At the scalar-relativistic ωB97M-V level, a free pair of neutral helium and barium atoms (lowest state found, referenced to the free atoms) (remark: not checked against measurements) shows an interaction energy (0.1 Å apart) of 7460.4 eV, an interaction energy (0.125 Å apart) of 5173.2 eV, an interaction energy (0.15 Å apart) of 3794.6 eV, an interaction energy (0.2 Å apart) of 2260.8 eV, an interaction energy (0.25 Å apart) of 1442.2 eV and an interaction energy (0.3 Å apart) of 963.1 eV.
At the scalar-relativistic CCSD(T) level, an isolated pair of neutral Cs and La atoms (lowest electronic state found, classical scattering by the repulsive part of the potential, by centre-of-mass energy) (remark: not checked against measurements; less sure, as one determinant describes the pair poorly) shows a momentum-transfer cross section (at 100 eV) of 7.03 Å² and a momentum-transfer cross section (at 300 eV) of 4.22 Å².
According to PBEsol on rescaled r2SCAN geometries, one additional O atom incorporated in an amorphous Al60Ti40 matrix (in one cell, at the highest saddle of the easiest endless path, with nearby atoms Al 1.83, Ti 1.91, Ti 1.98, Al 2.00 Å away, without zero-point energy) (remark: not checked against measurements; for H in metallic glasses such barriers are mostly above the measured ones; a learned potential made the glass) has an activation energy of permeation (per atom, from triplet O2 gas) of -2.96 eV and an activation energy of diffusion of 2.07 eV.
At the HSE06 level, F on O's site in HfO2 (space group Pca21) (in its lowest form at each charge) (remark: not checked against measurements) shows a relaxation volume (charge -1, Fermi level at the valence band top) of 4.5 Å³, a relaxation volume (charge -1, Fermi level at the conduction band bottom) of 3.1 Å³, a slope of the formation energy with tensile biaxial strain in the (001) plane (charge -1, Fermi level at the valence band top) of 8 meV/% and a slope of the formation energy with tensile strain under uniaxial stress along [100] (charge -1, Fermi level at the valence band top) of 19 meV/%.
At the LAK ΔSCF on r2SCAN geometries level, a Ti atom (bonded to 5 N at 2.00 to 2.12 Å and 1 O at 2.18 Å; bonded to the added O; 2.1 Å into the electrode from the electrode's outer plane) at O on N's site (4.2 Å into the electrode from the electrode's outer plane) in a stack of monoclinic HfO2(010) slab contacted on both sides by TiN(001), with a surplus of 3.7 O atoms nm⁻² (remark: atoms' shifts narrowly missed their lab check; one small model of the interface) shows a core-level Ti 2p3/2 binding energy (from the Fermi level, calibrated to one measured line) of 455.00 eV and a core-level Ti 2p binding-energy shift (relative to the mean line inside the electrode without the defect) of 0.17 eV.
According to ωB97M-V without VV10//ωB97X-D3(BJ), gaseous SnF4(SMe2) (name: (dimethyl sulfide)tetrafluorotin) (remark: not checked against measurements) has a mean static electronic polarizability of 12.1 Å³.
At the ωB97M-V/SMD//B3LYP-D4 with no outer waters level, [Pd(NO3)(H2O)3]⁺ in aqueous solution (square planar, singlet, ligand bound by 1 O; ligand, in any protonation state: nitrate) shows a HOMO energy of -10.653 eV, a LUMO energy (may be a diffuse state) of -0.991 eV, a continuum solvation energy of -382.5 kJ/mol and a dipole moment (about the center of mass) of 17.06 D.
At the RPBE level, the CsCl-type NiAl(110) / Al-terminated θ-CuAl2(110) junction (bottom → top, 7:4 surface cells, ε_max = 2.6%, close-packed rows ∥) (remark: the same calculation in r2SCAN missed its lab check; an idealized interface; a lower structure may exist) shows a work of adhesion (between the lower NiAl and the upper CuAl2) of 1.85 J/m².
According to r2SCAN + Kubo-Greenwood on PBEsol geometries, randomly placed Al atoms on Re sites in Re2Al (space group I4/mmm) (6.2 per 100 lattice sites, or 9% of the Re sites, atoms at rest, averaged over directions) (remark: not checked against measurements) has a residual resistivity of 180 μΩ cm and a residual resistivity per defect concentration of 29 μΩ cm per % of sites.
According to r2SCAN+rVV10, a surface O atom (bonded to 3 Mo, and to In of the adsorbate; level with the adsorbate-free surface's top heavy atom) beside intact adsorbed InMe3 on Mo(110) slab with a p(2×1) array of O adatoms in threefold-coordinated hollows (½ monolayer) (coverage 0.89 × 10¹⁴ cm⁻²) (remark: at best metastable, as a reacted form is lower) has a shortest bond length O-Mo of 2.06 Å, a longest bond length O-Mo of 2.08 Å and a bond length O-In (to the adsorbate) of 2.40 Å.
At the ωB97M-V//r2SCAN+rVV10 level, the reaction O-H* + Ru(tmm)(CO)3 → O-Ru(CO)3(tmm·H)* (Ru(tmm)(CO)3 = tricarbonyl(trimethylenemethane)ruthenium) at a full inhibitor layer of methanesulfonic acid (bound by MeSO3H + OH* → CH3SO3* + H2O; 3.4 per nm²), less one molecule per cell, on a-SiO2 (4.1 OH/nm²) (1.45 nm² surface unit cell) (remark: not checked against measurements; from a constrained structure, not a true saddle; one patch of a glass that a learned potential made; the slab has a lower form) shows a transition-state energy (relative to the separated reactants) of 0.71 eV, an activation barrier (from the adsorbed state) of 1.57 eV and a shift of the transition-state energy by the inhibitor (inhibited less uninhibited surface, each at its best site) of 0.58 eV.
According to PBEsol on HSE06 geometries, Mn on Si's site in β-Si3N4 (space group P63/m) (charge -2, spin 5/2, about Cs symmetry) has a net spin on all the Mn atoms of 4.24 electrons, a net spin on all the N atoms of 0.56 electrons and a net spin on all the Si atoms of 0.20 electrons.
At the PBEsol level, Ta (space group Im-3m) ((100) biaxial tension, equal in-plane strains, zero out-of-plane normal stress) shows a mean in-plane true stress (at 8% biaxial strain) of 11.9 GPa, a mean in-plane true stress (at 10% biaxial strain) of 16.1 GPa, a mean in-plane true stress (at 12% biaxial strain) of 19.9 GPa, a mean in-plane true stress (at 14% biaxial strain) of 22.6 GPa, a mean in-plane true stress (at 15% biaxial strain) of 22.3 GPa and a mean in-plane true stress (at 16% biaxial strain) of 15.4 GPa.
At the r2SCAN ΔSCF on r2SCAN+rVV10 geometries level, a C atom (bonded to N and 2 C; 3.2 Å above the adsorbate-free surface's top heavy atom) of intact adsorbed benzotriazole on clean NiAl(110) surface (coverage 1.08 × 10¹⁴ cm⁻²) (remark: not checked against measurements) shows a core-level C 1s binding-energy shift (relative to C bonded to N and 2 C in gaseous benzotriazole, 1.38, 1.40 and 1.41 Å from its heavy neighbours, after adding the adsorbate-free surface's work function) of -0.36 eV, an initial-state part of the C 1s shift (relative to C bonded to N and 2 C in gaseous benzotriazole, 1.38, 1.40 and 1.41 Å from its heavy neighbours, after adding the adsorbate-free surface's work function) of 2.07 eV and a final-state (screening) part of the C 1s shift (relative to C bonded to N and 2 C in gaseous benzotriazole, 1.38, 1.40 and 1.41 Å from its heavy neighbours, after adding the adsorbate-free surface's work function) of -2.43 eV.
According to ωB97M-V/C-PCM//B3LYP-D4, native-oxide Si-H bond rupture by NH3 in aqueous media (Si(OSiH3)3-H cluster model of the oxide on silicon) (associative pathway, 3 additional explicit waters, etchant concentration 1 mol/L) (remark: this method missed its lab check) has a Gibbs energy barrier at 25 °C (largest rise from the reactants or any minimum reached first) of 140.4 kJ/mol and a log10 of the Eyring rate per bond in s⁻¹ (25 °C, 1 mol/L of etchant) of -11.8.
At the r2SCAN level, an In atom (bonded to 5 O; 3.98 Å from the defect) at an O vacancy holding one H (charge +1; as H on metal; the missing O was bonded to 3 In and 1 Zn; nearest metals Zn at 1.9 Å, In at 2.1 Å, In at 2.5 Å, In at 2.6 Å and Zn at 3.5 Å) in amorphous phase of In-Ga-Zn-O with 2:1:1 cation stoichiometry (remark: not checked against measurements; a learned potential made the glass; without the cell's charged background, about 0.2 eV higher per unit of positive charge; with the core hole its sign may differ) shows an initial-state In 1s binding-energy shift (relative to its element's mean in the defect-free film) of -0.04 eV and an initial-state In 1s binding-energy shift (relative to the same atom without the defect) of 0.08 eV.